Simulation summary

[r²SCAN+rVV10//rev-vdW-DF2] the reaction RhCp(CO)2* → RhCp(CO)* + CO* on Rh(111) precovered with 1.3 (Cp) per nm², 1.57 nm² cell (remark: the same calculation in rev-vdW-DF2 missed its lab check on clean surfaces' barriers; the slab's lower magnetic state isn't used; the clean surface's value is doubtful): ETS(covered) − ETS(clean), both relative to the gas phase = 0.00 eV
[r²SCAN+rVV10//rev-vdW-DF2] reaction Ru(tmm)(CO)3* → Ru(CO)3* + tmm* on Ru(0001) precovered with 7.5 NH per nm², 1.59 nm² cell, tmm: trimethylenemethane (remark: the same calculation in rev-vdW-DF2 missed its lab check on clean surfaces' barriers; the barrier may be too high, as the path starts above the reactants' lowest state; DFT didn't follow the whole path; the clean surface's value is doubtful; it binds differently on the clean surface): ETS(covered) − ETS(clean), both relative to the gas phase = 2.07 eV
[r²SCAN+rVV10//rev-vdW-DF2] loss of one F atom from adsorbed MoF6 to the Mo(110) surface, leaving MoF5* and F*, at a NH precoverage of 10.7 per nm², 1.12 nm² cell (remark: the same calculation in rev-vdW-DF2 missed its lab check on clean surfaces' barriers; DFT didn't follow the whole path; the clean surface's value is doubtful; it binds differently on the clean surface): ETS(covered) − ETS(clean), both relative to the gas phase = 0.37 eV
[r²SCAN+rVV10//rev-vdW-DF2] H2* → 2 H* on B-precovered Ir(111) (23.3 B/nm²), 1.03 nm² cell (remark: the same calculation in rev-vdW-DF2 missed its lab check on clean surfaces' barriers; the search may have missed a lower arrangement of the layer; the clean surface's value is doubtful): ETS(covered) − ETS(clean), both relative to the gas phase = 0.24 eV